* Sr2Au3Al4As in P-4m2, no. 115: DFT (PBEsol) formation energy per atom -0.64 eV/atom
* CrFe2Co in I-4m2, no. 119: DFT (PBEsol) (remark: doubtful) volume 10.3 Å³/atom
* CsRbC2N2 in Pc, no. 7, 2/2 superlattice: DFT (r2SCAN) volume 23.6 Å³/atom
* Nb2Te2Se in C2/m, no. 12: DFT (r2SCAN) a 15.11 angstrom, b lattice parameter 3.535 angstrom, c-axis lattice parameter 10.43 angstrom, theoretical density 7.336 g/cm³, average nearest-neighbor distance 2.699 angstrom, cell angle beta (conventional cell) 122.3 °
* Ta4ReWCr2 in Pmm2, no. 25: DFT (r2SCAN) density of states within about 0.4 eV of the Fermi energy 0.727 states/eV per atom
* WC-type TaC in P-6m2: DFT (PBEsol) density of states within about 0.4 eV of the Fermi energy 0.744 states/eV per atom
* LiSmTeSe in R3m, 1 + 1 superlattice: MVS density of states within about 0.4 eV of the Fermi energy 0.956 states/eV per atom, spin polarization P close to the Fermi level 74.11 %, maximum spin magnetic moment on a single atom 5.110 μB
* HgGeSe in Pmmn, no. 59: DFT-LDA (remark: doubtful: it includes the strain energy of another functional's geometry) formation energy per atom -0.08 eV/atom
* δ-WN in P-6m2: MGGAC density of states within about 0.4 eV of the Fermi energy 0.519 states/eV per atom
* ordered Si0.5Sn0.25Ge0.25 in P-4m2, no. 115, 2/2 superlattice: hybrid DFT (HSE06) calculated bandgap energy 0.90 eV
* V5Pd in P4/mmm, no. 123: WC reflectance R at λ = 589 nm 59.83 %, refractive index at 589 nm 3.289, optical extinction coefficient at a wavelength of 589 nm 3.789, refractive index at 193 nm 1.008, optical extinction coefficient at a wavelength of 193 nm 2.352
* MnCoNi2 in P4/mmm, no. 123: TM magnetization M 1.28 μ_B/atom